[r2SCAN+rVV10] TlAgMgSe2 (Cmme): E(VB) − E(VB−1) = 0.55 eV
[r2SCAN+rVV10 shifted to the HSE06 gap] Zn2Sn2As3P (C2): calculated absorption onset relative to the band gap = 0.08 eV, direct optical absorption onset E_onset at 10 μm⁻¹ = 2.15 eV, optical absorption coefficient for vertical transitions at a wavelength of 589 nm = 9.0 per μm, ideal solar cell efficiency for a 0.5 μm thick absorber with direct absorption only = 28.2 %
[r²SCAN] Cu-Al-Sn compound Cu6AlSn (Pmm2): stiffness coefficient c11 = 243 GPa, stiffness coefficient c12 = 96.6 GPa, stiffness coefficient c13 = 99.2 GPa, stiffness coefficient c22 = 184 GPa, stiffness coefficient c23 = 116 GPa, stiffness coefficient c33 = 192 GPa
[r2SCAN+rVV10] calcium yttrium silver telluride CaYAgTe3 (Cmcm): barycentre of the filled part of the Te 5p band referenced to the valence band edge E_v = -2.52 eV